Calculated properties

Crystal & Case & Theory & Remark & Quadrupole coupling C_Q of ¹⁷O [MHz] \\
\hline
a-InGaZnO$_4$ obtained at a quenching rate of 270 K ps⁻¹ & O atom (bonded to 1 In, 1 Ga and 1 Zn; 3.08 Å from the defect) at an O vacancy holding one H (charge +1; as H on metal; the missing O was bonded to 1 In, 1 Ga and 2 Zn; nearest metals Ga at 1.9 Å, In at 2.2 Å, Zn at 2.3 Å, Zn at 2.5 Å and Zn at 3.6 Å) & HSE06 on r2SCAN geometries & such values missed their lab check; a learned potential made the glass; includes a lasting rearrangement of the glass; the sign means little, as η is near 1 & 3.98 \\